First-principles data

The band of the antisymmetric C-H stretch of CH3 bonded to Si (2 modes per cell) at the reacting site after the step SiH3CH3(g) → SiH2CH3* + H* (at the two atoms of one dimer (bare Si and bare Si)) on clean 2×1-reconstructed Si(001) surface (simulation cell of 2.4 nm²) was studied in r2SCAN+rVV10 (remark: not checked against measurements; this method's intensities are noisy on Si and Ge, and weak ones by twofold or more; the product may have lower forms), where its IR band intensity per simulation cell (electric field along the surface normal) equals 4.7 km/mol.
The band of the bend of OH bonded to Si (mixed with the Si-O stretch of OH bonded to Si; motion of the slab's own bonds; the 4th highest in wavenumber of 4 such; one mode per cell) at the reacting site before the step O-H* + SiMe3(NMe2) → O-SiMe2(NMe2)* + CH4 on amorphous SiO2 with a surface OH density of 4.1 nm⁻² (simulation cell of 1.5 nm²) was studied in PBEsol (remark: not checked against measurements; one small patch, and a learned potential made the glass; less sure, as it couples to atoms that were held; rough, from few k-points), where its sum of the two in-plane components of the infrared intensity per cell equals 360 km/mol.